DFT results

## TiZrI4, sheet
r²SCAN+D3(BJ)-ATM results
ionisation energy: 4.31 eV

## (11-20)-oriented Co2ZrP2 surface (space group P-3m1), 3.6-Å-thick slab
HSE06 results
workfunction: 4.36 eV

## Sr8AsP5 (space group I-4)
PET-MAD-S 1.6 (machine-learned potential) results
elastic tensor component C44: 17.63 GPa
Poisson's ratio (Voigt–Reuss–Hill average): 0.278

## In2NiIrMg4 (space group P-6m2), point defect Cd_Mg (next to 3 In, 3 Ir, 4 Mg and 1 Ni), 1 out of 16
rMS-RPBEl results
density of states within about 0.4 eV of the Fermi energy: 0.455 states/eV per atom

## Sn3TiO8 (space group Immm)
revTPSS results
directionally averaged hole effective mass (harmonic mean): 1.492 m₀

## (010)-oriented BiMnCa2O6 surface (space group C2/m), 11.1-Å-thick slab
HSE06 results
remark: not the ground state
highest spin magnetic moment among all atomic sites: 2.937 Bohr magnetons

## HfCoPt2 (space group I4/mmm)
PET-OMat-S (machine-learned potential) results
V/N: 15.5 Å^3/atom

## VNbCSn (space group P-3m1), point defect H_i⁰, relative to the pure elements, supercell of 32 atoms
LDA results
remark: doubtful: it includes the strain energy of another functional's geometry
E_f: 0.27 eV

## Ru6NbTa2Ti3 (space group P4mm), point defect V_Ru⁰ (next to 2 Nb and 6 Ti), relative to the pure elements, supercell of 24 atoms
SevenNet-0 (machine-learned potential) results
E_f: 2.05 eV

## coesite (SiO2) (space group C2/c), H substituting for O (site 2 of 5), 1 in 16
PBEsol results
net spin magnetization integrated over the cell: 1 Bohr magnetons
highest spin magnetic moment among all atomic sites: 0.201 Bohr magnetons

## ZnAuZr2 (space group I4/mmm), point defect In_Zn, 1 out of 8
r2SCAN results
unit-cell parameter a: 4.292 Å
lattice parameter c: 8.297 Å
average nearest-neighbor distance at the 12-coordinate dopant site: 3.052 Å
per-atom volume change ΔV/V_0: 1.206 %

## Sn3Zr5Si (space group P6_3/mcm), point defect V_Sn⁰, supercell size: 36 atoms
r²SCAN+SOC results
density of states within about 0.4 eV of the Fermi energy: 0.624 states/eV per atom

## Mo4TeS7 (space group R3m)
rev-vdW-DF2 results
computed E_g: 0.86 eV

## AuPd2 (space group I4/mmm)
r2SCAN results
unit-cell parameter a: 2.802 Å
lattice parameter c: 12.04 Å

## GeS2 (space group P4_2/nmc), point defect Sc_Ge, 1 out of 8
SOGGA11 results
remark: doubtful: it includes the strain energy of another functional's geometry
energy of substitution: -2.93 eV

## (100)-oriented Zn2Hg3Te5 surface (space group C2), 10.0-Å-thick slab
HSE06 results
⟨d_NN⟩: 2.615 Å
vertical distance between the film's topmost and bottommost nuclei: 10.08 Å
closest atom–atom distance: 2.454 Å

## Fe9Se2S6 (space group I4/mmm)
SevenNet-l3i5 (machine-learned potential) results
remark: doubtful: the cell and its end members may not have kept one structure
energy relative to the composition-weighted average of Fe9Se8 and Fe9S8 in their Fm-3m forms: -5.567 meV atom⁻¹

## (010)-oriented Cd2Cs2OSe2 surface (space group C2/m), 8.7-Å-thick slab
SevenNet-0+D3(BJ) (machine-learned potential) results
γ_surf: 0.39 J/m²

## AgYS2 (space group Pnma), point defect Y_i⁰, supercell size: 32 atoms
HSE06 results
computed width of the largest electronic gap close to E_F: 1.191 eV
computed energy of the lowest unoccupied state relative to the highest occupied state: 0.000 eV

## MgTiTa (space group P4/nmm), (110) surface, 6.9 Å film
HSEsol results
density of states within about 0.2 eV of the Fermi energy: 0.716 states/eV per atom

## (010)-oriented cation-ordered orthorhombic TiZnN2 surface, 9.7-Å-thick slab
r²SCAN+rVV10 results
computed direct gap E_g,dir: 2.434 eV

## CrClBr2 (space group C2/m), sheet, 1 layer
r²SCAN+rVV10 results
cleavage energy: 0.20 J/m²

## V6IrAl (space group Pm-3), neutral V vacancy, 32-atom cell
r2SCAN results
density of states within about 0.4 eV of the Fermi energy: 0.906 states/eV per atom

## CrZrB (space group P4/nmm), point defect V_Cr⁰, relative to the pure elements, supercell of 24 atoms
PET-OMat-S (machine-learned potential) results
E_f: 2.02 eV

## Zn5MgSSe5 (space group Pm), point defect P_Se (site 5 of 5), 1 out of 10
PBEsol results
remark: doubtful
net spin magnetization integrated over the cell: 0.284 Bohr magnetons
highest spin magnetic moment among all atomic sites: 0.061 Bohr magnetons

## Al3Zr12Mg (space group P4/mmm), point defect Ge_Al (site 1 of 2), 1 out of 6
PBEsol results
energy of substitution: -0.39 eV

## ReRb2FCl5 (space group I4mm), point defect V_Rb⁰, supercell size: 36 atoms
r2SCAN results
average outward relaxation of the first-neighbor shell around the defect: 0.081 Å
largest displacement magnitude among host-lattice atoms: 0.262 Å

## (11-20)-oriented Pb2SrTe3 surface (space group P-3m1), 4.6-Å-thick slab
sX-LDA results
remark: doubtful: it includes the strain energy of another functional's geometry
γ_surf: 0.36 J/m²

## hcp Al (space group P6_3/mmc)
WC results
density of states within about 0.4 eV of the Fermi energy: 0.417 states/eV per atom

## Nb3AsTe3 (space group P6_3/m), point defect Sn_As, 1 out of 6
r2SCAN results
unit-cell parameter a: 10.52 Å
lattice parameter c: 3.618 Å
average nearest-neighbor distance at the 6-coordinate dopant site: 2.823 Å
per-atom volume change ΔV/V_0: 1.458 %

## Ti2CaO4 (space group Cmcm), point defect Li_Ti, 1 out of 12
PBEsol results
energy of substitution: 0.08 eV

## TbB6 (space group Pm-3m), point defect La_Tb, 1 out of 4
PBEsol+U results
remark: doubtful: the cells may be in different spin or electronic states, so their differences needn't come from the stated change
density of states within about 0.4 eV of the Fermi energy: 0.136 states/eV per atom
spin polarization ratio near the Fermi energy: -8.21 %
net spin magnetization integrated over the cell: 18.37 Bohr magnetons
highest spin magnetic moment among all atomic sites: 5.926 Bohr magnetons